DFT results

Crystal	Symmetry	Theory	ΔH$_f$ [eV atom⁻¹]
Na3VF6	P21/c	r2SCAN+U	-3.13
SrGeO$_4$H$_2$	I$\bar{4}$2d	r2SCAN meta-GGA	-1.97